Calculated properties

| formula | symmetry | functional | remark | ΔH_f [eV per atom] |
|---|---|---|---|---|
| TaMoW2 | P2/m | WC | doubtful: it includes the strain energy of another functional's geometry | -0.09 |